Calculated properties

1. ordered Sr1.75Ca0.25Ni (P1): r²SCAN mean separation ⟨d⟩ between strontium and its 3 closest neighbors 3.103 Å